Computed values

- (100) KCuO$_2$ surface in #63, 11.2 Å thick film: HSE06 specific surface energy 0.25 J/m²